formula & symmetry & case & method & remark & result \\
\hline
Sc$_{2}$Pt & Pnma & (102) surface & r2SCAN & - & surface energy 1.43 J/m2 \\
La5Pb2Sn2 & Cmce & - & r2SCAN+rVV10 & the magnetic order is undecided & largest atomic moment 0.12 μB; magnetisation 0.03 T; size of the spin polarisation at Fermi level 46 % \\
AlSiSe & R$\bar{3}$m & - & r2SCAN+rVV10 & - & net moment 0.00 μB/atom \\
Na$_{2}$Cu$_{5}$Si$_{4}$O$_{14}$ & P$\bar{1}$ & - & r2SCAN+U & - & volume 11.8 Å³/atom \\
FeCrTeO$_{6}$ & P4$_{2}$nm & - & r2SCAN+rVV10 & - & largest atomic moment 3.90 μB; magnetisation 0.25 T; lead of parallel spins over the best other order -78 meV per magnetic atom \\
Ca$_{2}$Hf$_{3}$O$_{8}$ & C2/m & - & r2SCAN & - & volume 14.1 Å³/atom \\
TiNb$_{2}$N & P4/nmm & (210) surface & r2SCAN & - & surface energy 2.05 J/m2 \\
La$_{2}$Zn$_{17}$ & R$\bar{3}$m & - & RPBE & −0.94 eV on another face & adsorption energy of OH by RPBE -0.72 eV \\
BiAlO$_{3}$ & Pcca & - & r2SCAN & - & bulk modulus 99 GPa \\
CaSb$_{2}$Te$_{4}$ & R$\bar{3}$m & - & HSE06 & - & computed band gap 0.87 eV \\
ThPt$_{2}$Si$_{2}$ & P4/nmm & (103) surface & r2SCAN & - & surface energy 1.58 J/m2 \\
BaPd4B & Pnma & - & r2SCAN & - & bulk modulus 105 GPa \\
Ba$_{2}$Ta$_{6}$O$_{15}$(TeO$_{3}$)$_{2}$ & C2/m & - & HSE06 & - & computed band gap 4.40 eV \\
Cu$_{2}$CdGeSe$_{2}$S$_{2}$ & C2 & - & r2SCAN & - & density 5.20 g/cm³; energy above competing phases 12 meV/atom; cohesive energy 3.42 eV/atom \\
NbMo$_{5}$ & Cmmm & (001) surface & RPBE & - & adsorption energy of whole N2 in RPBE -1.30 eV \\
Hf$_{2}$Al & I4/mcm & - & r2SCAN+rVV10 & - & energy of formation -0.31 eV/atom \\